Sn5STe4 (space group Imm2, #44) by r2SCAN meta-GGA => ρ_calc 5.979 g/cm³, mean nearest-neighbour (NN) spacing 2.970 Å, unit cell dimension a 4.404 Å, lattice constant b 31.30 Å, unit-cell parameter c 4.577 Å, average distance from the Sn site to the atoms in its nearest-neighbour shell 3.136 Å
MgCuZn2O4 (space group I-42m, #121) by DFT (PBEsol) => ρ_calc 5.011 g/cm³, mean nearest-neighbour (NN) spacing 1.965 Å, unit cell dimension a 4.505 Å, unit-cell parameter c 9.229 Å, average of the 4 shortest interatomic distances from the Cu site 1.972 Å
Sc2Ti2O7 (space group Fd-3m, #227) by HSE06 hybrid DFT => ρ_calc 4.217 g/cm³, mean nearest-neighbour (NN) spacing 1.979 Å, unit cell dimension a 9.788 Å, average of the 8 shortest interatomic distances from the Sc site 2.297 Å
SiTe2 (space group Pa-3, #205) by r2SCAN meta-GGA => ρ_calc 5.985 g/cm³, mean nearest-neighbour (NN) spacing 2.790 Å, unit cell dimension a 6.800 Å, average of the 6 shortest interatomic distances from the Si site 2.790 Å [experiment: SiTe2 (CdI2 type, P-3m1): density = 4.39 g/cm³ (pycnometry)]